r2SCAN with HSE06 band edges predicts that La on Ba's site in Ba6SnNb4O18 (R-3m) (site 6c at 0 0 0.09, in the growth that favours it most) (remark: further charges may be stable) has a formation energy with Fermi level at valence band top (charge +1) of -2.91 eV and a formation energy with Fermi level at valence band top (charge 0) of 1.19 eV.
r2SCAN+rVV10 gives potassium gold niobium selenide (K2AuNbSe4) (Fddd, #70) a field gradient Vzz (Au) of -13.3 ×10²¹ V/m² and a field gradient's asymmetry (Au) of 0.12.
r2SCAN gives the Nb-V-Pd compound Nb2VPd9 (P4/mmm, #123) a mean Bader basin volume (Nb) of 12.8 Å³, a mean Bader basin volume (V) of 10.8 Å³ and a mean Bader basin volume (Pd) of 16.2 Å³.
r2SCAN gives lanthanum iridium silicide (LaIrSi) (P21/c, #14) a field gradient Vzz (Ir) of 48.8 ×10²¹ V/m² and a field gradient's asymmetry (Ir) of 0.31.
r2SCAN predicts that cobalt zinc germanide (Co2ZnGe) (P4/mmm, #123) has a Curie Weiss temperature of -3.2 K.
r2SCAN gives the Ti-Cr-Rh compound Ti2CrRh (P4/mmm, #123) a spin wave stiffness of 1400 meV Å² and an exchange stiffness of 8.5 pJ/m.
HSE06 predicts that copper tin sulfide (Cu3Sn3S8) (R-3m, #166) has a sizes of the largest moments within atomic spheres (Cu) of 0.50 μB.
r2SCAN+rVV10 with HSE06 band edges predicts that the lithium niobate-type LiTaO3 (11−20)–CuAu (101) interface has an electron barrier of 1.45 eV.
r2SCAN predicts that the 197Au Mössbauer parameters of Ti-Pt-Au compound Ti5Pt4Au (P4/mmm, #123) has a quadrupole splitting (Au) of -1.89 mm/s, a field gradient Vzz (Au) of -17.8 ×10²¹ V/m² and a field gradient's asymmetry (Au) of 0.00.
HSE06 gives interstitial H in Heusler Ru2TiSn (Fm-3m) (remark: further charges may be stable) a transition level above valence band (+1/0) of 0.32 eV and a transition level below conduction band (+1/0) of 0.34 eV.
r2SCAN predicts that calcium tin iridium oxide (Ca2SnIrO6) (P21/c, #14) has a field gradient Vzz (Ir) of -28.9 ×10²¹ V/m², a field gradient's asymmetry (Ir) of 0.61, a quadrupole coupling size (Ir) of 571 MHz and a highest NQR line (Ir) of 303 MHz.
r2SCAN predicts that the Y-Mg-Fe compound Y4Mg3Fe (P4/mmm, #123) has a plasma frequency of 2.38 eV, a rms Fermi velocity of 2.49 ×10⁵ m/s, a resistivity times mean free path of 24.4 ×10⁻¹⁶ Ω m², a lowest plasma frequency of 1.58 eV and a highest plasma frequency of 2.69 eV.
r2SCAN with HSE06 band edges gives the point defect Al_{Zn} in zinc tungsten oxide (ZnWO4) (P2/c, #13) (in the growth that favours it most) (remark: further charges may be stable) a formation energy with Fermi level in mid gap of -0.68 eV.
r2SCAN with HSE06 band edges gives the point defect Ti_{i} in palladium titanium oxide (PdTiO4) (I41md, #109) (in equilibrium with the phases into which the crystal would decompose) (remark: further charges may be stable) a formation energy with Fermi level in mid gap of 1.61 eV.
r2SCAN predicts that the 197Au Mössbauer parameters of Pd-Cu-Au-Zn compound PdCu2Au2Zn2 (C2/m, #12) has a quadrupole splitting (Au) of 0.98 mm/s, a field gradient Vzz (Au) of 8.03 ×10²¹ V/m² and a field gradient's asymmetry (Au) of 0.98.
r2SCAN+SOC predicts that Pd3PtAg (C2/m) has a magnetic anisotropy constant of 4.77 MJ/m³ and a magnetic anisotropy energy of 0.58 meV per magnetic atom.
r2SCAN predicts that the 197Au Mössbauer parameters of Ca-Ag-Au compound CaAgAu4 (F-43m, #216) has a quadrupole splitting (Au) of -3.04 mm/s, a field gradient Vzz (Au) of -28.7 ×10²¹ V/m² and a field gradient's asymmetry (Au) of 0.00.
r2SCAN+SOC gives electrons in YSnF7 (P21/c) a Seebeck coefficient at 600 K (doping 1e+21 per cm³) of -40 μV/K.
GW (G₀W₀@r2SCAN) gives weberite-type TaLa3O7 a computed band gap of 5.5 eV. When it is measured, the band gap is 4.6 eV (orthorhombic weberite).
r2SCAN predicts that yttrium magnesium fluoride (Y2MgF8) (C2/m, #12) has an electron polaron mass of 1.9 m_e.
r2SCAN+rVV10 predicts that K2PtCl4 (111) (P4/mmm) deposited on SiC2N4 (110) (Pn-3m) has a work of separation of 0.19 J/m² and a shortest distance across of 2.89 Å.
r2SCAN+rVV10 predicts that a vertical In2Se3-oct/MoO3 heterostructure of monolayers (remark: unreliable, as it has next to no gap) has a spacing of 2.919 Å and an interface dipole of -0.048 eV.
r2SCAN predicts that a-Ba0.9La0.1O1.05 on GaN (remark: a learned potential made the glass) has an insulator density of 5.246 g/cm³ and an insulator's optical permittivity of 3.709.
r2SCAN predicts that V2CS (R-3m, #166) (remark: The state that began with all its spins parallel has lost its moments, and lies 20 meV per spin above this order in r2SCAN, which is far less than parallel spins do in the model. So its spins don't follow the model, and none of these values can be relied on) has a Curie Weiss temperature of -120 K and a fastest magnon speed of 76 km/s.
r2SCAN gives cobalt antimonide (CoSb3) (Im-3, #204) (at 300 K) a median free path (heat carriers) of 200 nm, a median speed (heat carriers) of 2.5 km/s and a median lifetime (heat carriers) of 65 ps.
r2SCAN predicts that Mg3As2 (Ia-3) (at 600 K) has a frequency below which heat is carried (50%) of 41 cm-1 and a frequency below which heat is carried (90%) of 101 cm-1.
r2SCAN predicts that strontium hafnium iridium oxide (Sr2HfIrO6) (C2/m, #12) has a sizes of spin moments (with spin-orbit coupling, Ir) of 0.04 μB and a net spin moment (with spin-orbit coupling) of 0.08 μB per formula unit.
r2SCAN+rVV10 predicts that Pd2Ba6I3Cl (C2/m, #12) has a states at Fermi level of 0.47 per eV per atom and an unenhanced Sommerfeld coefficient of 13.2 mJ/(mol K²).
G₀W₀@r2SCAN, plus r2SCAN's shift by spin-orbit coupling predicts that V4Ba2Te3O18 (C2/c, #15) (on the r2SCAN structure) has a computed least direct gap of 4.73 eV.
r2SCAN gives the Pd-Pt-Cu compound PdPt6Cu (Fm-3m, #225) a field gradient Vzz (Pt) of -1.20 ×10²¹ V/m² and a field gradient's asymmetry (Pt) of 0.45.
HSE06+SOC predicts that electrons as charge carriers in BiB3O6 (Pca21, #29) has a highest power factor over relaxation time (300 K) of 6.0 ×10¹⁰ W/(m K² s), a highest power factor over relaxation time (600 K) of 11 ×10¹⁰ W/(m K² s) and a highest power factor over relaxation time (900 K) of 16 ×10¹⁰ W/(m K² s).
r2SCAN+rVV10 gives magnesium zinc tin arsenide (MgZnSn2As4) (I-4, #82) a rms displacement along one axis at 298 K (Mg) of 0.117 Å, a rms displacement along one axis at 298 K (Zn) of 0.118 Å, a rms displacement along one axis at 298 K (Sn) of 0.101 Å and a rms displacement along one axis at 298 K (As) of 0.102 Å.